Q: What does PET-OMat-S+D3(BJ) (machine-learned potential) give for Cs2MnS2 in Ibam (+2% uniaxial strain along [001], other dimensions held)?
A: The energy relative to the unstrained cell is 1.823 meV/atom and the uniaxial stress, positive in tension is 0.880 GPa.